First-principles data

BaInO2F in Pmma; r2SCAN; total magnetic moment per atom: 0.00 μB/atom
cubic Tl₃AsS₄ in #217; PBE; mass per unit volume: 5.69 g cm⁻³; E_coh: 2.92 eV atom⁻¹ [expt.: Tl3AsS4 (Pnma): density 6.2 g/cm³]
PbGe2O6 in C2/m; r2SCAN; mass per unit volume: 7.33 g cm⁻³; E_compound − E_competing phases: 42 meV/atom; E_coh: 4.57 eV atom⁻¹
tetragonal barium copper germanide (BaCu₂Ge₂) in #129; r2SCAN; mass per unit volume: 6.79 g cm⁻³; E_compound − E_competing phases: 78 meV/atom; E_coh: 3.82 eV atom⁻¹; electronic DOS g(EF): 0.49 per eV per atom
monoclinic lanthanum sulfide bromide in #14; PBE; total magnetic moment per atom: 0.00 μB/atom
Rb2MgBeF6 in Fm-3m; TASK; calculated difference between the minimum direct gap and the fundamental gap with the TASK functional: 0.00 eV
Ruddlesden–Popper La₄Co₃O₁₀ in #14; r2SCAN+U; maximum on-site magnetic moment: 2.23 Bohr magnetons; volume magnetization μ0M: 0.28 T; abs(P(EF)): 100 %; FM stabilisation energy against the most favourable competing order: 112 meV per magnetic atom
orthorhombic tantalum niobium silicide (Ta₂NbSi) in #62; PBE; mass per unit volume: 11.70 g cm⁻³; E_compound − E_competing phases: 94 meV/atom; E_coh: 7.31 eV atom⁻¹; electronic DOS g(EF): 0.45 per eV per atom
cubic cadmium hafnium fluoride (CdHfF₆) in #225; HSE06; total magnetic moment per atom: 0.00 μB/atom
CaRh2Zn3 in P6/mmm; r2SCAN; formation energy per atom: -0.50 eV atom⁻¹
CsCrCl3 in C2/c; r2SCAN+U+rVV10; mass per unit volume: 3.53 g cm⁻³; E_compound − E_competing phases: -31 meV/atom
CaEr2O4 in Fd-3m; r2SCAN (remark: 4f moments left out); total magnetic moment per atom: 0.00 μB/atom